Simulation summary

Formula & Symmetry & Theory & Energy of formation [eV per atom] & experimental value \\
\hline
tin monoxide & P212121, No. 19 & r2SCAN & -1.29 & SnO (tetragonal, P4/nmm): formation enthalpy = -286 kJ/mol \\
Ru4Dy3Si12 & Cmce, No. 64 & r2SCAN & -0.67 & - \\
rubidium hexachlorouranate(IV) & P21/c, No. 14 & r²SCAN+U & -2.23 & - \\
Ag6Pt7 & R-3m, No. 166 & r2SCAN & -0.01 & - \\